CHNC* → CH* + CN* on Ru(10-11) by harmonic transition-state theory on rev-vdW-DF2 (remark: this method missed its lab check on barriers) -> log10 of the rate constant of the forward reaction in s⁻¹ at 200 °C 9.9, log10 of the rate constant of the forward reaction in s⁻¹ at 300 °C 10.5, log10 of the rate constant of the forward reaction in s⁻¹ at 400 °C 10.9, log10 of the reverse reaction rate per site in s⁻¹ at unit coverages and 300 °C -3.3
(2,4-dimethylpentadienyl)(ethylcyclopentadienyl)ruthenium adsorbed on TiN(111), with a full layer of O in the places of the next N, and H on one O in three, not dissociated, surface concentration 1.08E14 cm-2 by r2SCAN+rVV10 (remark: an idealized termination) -> total Bader charge summed over the adsorbate atoms, net of nuclear charge 0.06 e, change in surface work function due to the adsorbate -0.46 eV
LaF3(0001), ligand transfer F* + SiCl4 → Cl* + SiFCl3, which hands Cl to a top La atom (originally bonded to 9 F; already with 1 Cl in place of as many F), 1.33 nm² cell by transition-state theory on HSE06-D3(BJ)//r2SCAN+rVV10 (remark: r2SCAN+rVV10 missed its lab check on barriers; other bonds change too; the barrier may be largely the molecule's release from another site) -> log10 of the gas-surface reaction rate per open site in s⁻¹ at 1 Torr and 150 °C, gas phase as the initial state 4.3, log10 of the gas-surface reaction rate per open site in s⁻¹ at 1 Torr and 250 °C, gas phase as the initial state 3.7, log10 of the gas-surface reaction rate per open site in s⁻¹ at 1 Torr and 350 °C, gas phase as the initial state 3.3, lg(k/s⁻¹) at 150 °C, reactant already adsorbed 7.2, lg(k/s⁻¹) at 250 °C, reactant already adsorbed 8.2, lg(k/s⁻¹) at 350 °C, reactant already adsorbed 8.8
Ge, substitutional phosphorus (P(Ge)), defect charge +1, conc. 1E20 cm-3, temp. 300 K, relaxation-time approx., w/o free-carrier scattering by HSE06 (partly with r2SCAN force constants) + T-matrix and Boltzmann transport (remark: the same calculation in r2SCAN missed its lab check on dopants that give free carriers) -> upper cutoff frequency for 50% of the cumulative phonon thermal conductivity 1.3 THz, phonon mean free path (MFP) at which cumulative κ reaches 50% of the total 540 nm
the reaction NH3* → NH2* + H* on Mo(110) precovered with 10.7 F per nm², 1.12 nm² cell by r2SCAN+rVV10//rev-vdW-DF2 (remark: the same calculation in rev-vdW-DF2 missed its lab check on clean surfaces' barriers; the layer has a lower arrangement that the search missed; the barrier may be too high, as the path starts above the reactants' lowest state) -> barrier height from the adsorbed reactant to the transition state 1.02 eV, reverse reaction barrier with respect to separately adsorbed products 1.56 eV, transition-state energy relative to that on the clean surface, both referenced to the gas phase 0.12 eV
AlMe2(OiPr) adsorbed on Si0.5Ge0.5(100), with OH on each dimer's Si and H on its Ge, on alternate sides of the row, not dissociated, surface concentration 0.82E14 cm-2 by RPBE-D3//r2SCAN+rVV10 (remark: not checked against measurements; one random arrangement of the alloy; counts from the monomer, though the vapour can be largely dimers; at best metastable, as a reacted form is lower in r2SCAN+rVV10) -> energy of adsorption, negative when adsorption is favorable -1.09 eV
NaCl-type ZnO with Mg substituting 8.33% of the cations, cell and ions relaxed to zero stress, single Zn44Mg4O48 SQS cell by DFT (r2SCAN) (remark: not checked against measurements) -> unit-cell parameter a 4.262 Å
tetragonal (P42/nmc) HfO2 with Tb on 12.5% of the cation sites and compensating vacancies on 3.12% of the O sites, stress-free, one quasi-random Hf28Tb4O62 cell by r2SCAN+rVV10 (remark: this method missed its lab check; the tetragonal cell is distorted, and is tetragonal only on average; the cell is held, and may deform if free) -> orientationally averaged static dielectric constant, clamped cell 34.6, minimum principal static dielectric constant (clamped, constant strain) 28.3, middle principal static relative permittivity at fixed strain 29.9, highest principal static k value at fixed strain 45.6